First-principles data

Calculations on V$_6$NiGe (space group Pm$\bar{3}$, #200) with GGA-PBEsol yield a ΔE$_f$ of -0.24 eV atom⁻¹.